Calculated properties

Compound & Symmetry & Theory & Result \\
\hline
RbSbZn & P63/mmc & DFT (r2SCAN) & ρ_calc 4.48 g/cm^3; E_coh 2.10 eV per atom \\
AlV3Zr2 & P63/mmc & DFT (r2SCAN) & ρ_calc 5.74 g/cm^3; E_coh 4.98 eV per atom; total DOS at the Fermi energy 1.004 per eV per atom \\